First-principles data

1. perovskite SrZrO3 with 2 Er substituting for Zr and 1 O vacancy per 8 formula units, Pm-symmetry configuration, lowest in energy of those found, stress σ = 0: r2SCAN+rVV10 (remark: not checked against measurements) largest displacement of O from its ideal site 0.69 Å
2. gas-phase reaction LaCp2(NHMe) → LaCp2 + NHMe: a collision-limit estimate on CCSD(T)//PBE0-D3(BJ) (remark: not checked against measurements; a large T1 diagnostic) log10 of an upper bound on the high-pressure rate constant in s⁻¹ (200 °C) -21.5, log10 of an upper bound on the high-pressure rate constant in s⁻¹ (300 °C) -14.4, log10 of an upper bound on the high-pressure rate constant in s⁻¹ (400 °C) -9.4
3. InAlP2 (P-4m2), Br on P's site: r2SCAN distance from the Br atom to its nearest neighbour, Al (charge +2) 2.70 Å, displacement of the Br atom from the lattice site (charge +2) 0.01 Å, distance from the Br atom to its nearest neighbour, Al (charge 0) 2.46 Å, displacement of the Br atom from the lattice site (charge 0) 0.94 Å
4. the reaction Co(acac)2* → Co(CH3C(O)CHC(CH2)O)(acac)* + H* on Al/Co-terminated CoAl(110), acac: acetylacetonate: optB88-vdW//rev-vdW-DF2 (remark: the same calculation in rev-vdW-DF2 missed its lab check; the program warned about an electronic state) activation barrier from the adsorbed reactant 0.58 eV
5. amorphous ternary oxide containing gallium and zinc in a mole ratio of 2 to 1, Ga atom (bonded to 5 O at 1.89 to 1.96 Å), pristine, quenched model 6: r2SCAN with semicore states (remark: such values missed their lab check; a learned potential made the glass) quadrupole coupling C_Q of ⁷¹Ga -8.5 MHz
6. otherwise H-covered Ge(001)-2×1, reaction BCl3(g) → BCl2* + Cl* (dissociative adsorption; BCl2 goes to the Ge atom and Cl to the Sn atom) at the two atoms of one dimer (bare Ge and bare Sn), 2.56 nm² cell: RPBE//r2SCAN+rVV10 (remark: not checked against measurements) adsorption energy before reaction (negative if bound) 0.26 eV, reaction energy (from the separated reactants to the product) -0.54 eV
7. a-InGaZnO (In:Ga:Zn = 2:1:3), Zn atom (bonded to 4 O; 3.82 Å from the defect) at interstitial H (charge -1; as H on metal; nearest metals Zn at 1.7 Å, Zn at 1.7 Å, Zn at 2.6 Å, Zn at 2.7 Å and Zn at 3.0 Å): r2SCAN (remark: not checked against measurements; a learned potential made the glass; usually not the lowest form at this charge; includes a lasting rearrangement of the glass; without the cell's charged background, about 0.2 eV higher per unit of positive charge; with the core hole its sign may differ) initial-state Zn 1s binding-energy shift (relative to its element's mean in the defect-free film) -0.12 eV, initial-state Zn 1s binding-energy shift (relative to the same atom without the defect) 0.07 eV
8. θ-TaN(0001), with a full layer of NH in the places of the next N, reaction N-Ta(NtBu)(NEt2)2* + NH2 → N-Ta(NtBu)(NEt2)(NEtCHMe)* + NH3 (hydrogen abstraction by a radical; following N-H* + Ta(NtBu)(NEt2)3 → N-Ta(NtBu)(NEt2)2* + HNEt2; the grafted Ta is bonded to one N of the surface), slab model with a 0.89 nm² lateral cell: RPBE//r2SCAN+rVV10 (remark: not checked against measurements; its electronic state is in doubt; the path ends above the lowest product, and the step's own rise may be far lower) overall barrier (largest rise from any state to a later one, desorption included) 0.14 eV